DFT results

[CHGNet 0.3.0 (machine-learned potential)] ordered GaAs0.5Sb0.5 (Pmm2): atomic volume = 26.6 Å³ per atom
[MS2] MoS2, sheet: CBM depth below vacuum = 4.30 eV